Pb4SnSe5 (R-3m) (external pressure of 1.5 GPa) was studied in PET-OMAD-S (machine-learned potential), where its atomic volume equals 27.2 Å³ per atom. Within PET-MAD-S 1.6 (machine-learned potential), Cu4In4Se7S (Imm2) is found to have an atomic volume of 24.1 Å³ per atom. CaMgS2 (Pmmn) was studied in DFT-HSE06, where its atomic volume equals 21.5 Å³ per atom. Within DFT-r2SCAN, Pt4GeTe5 (R-3m) is found to have an atomic volume of 22.0 Å³ per atom.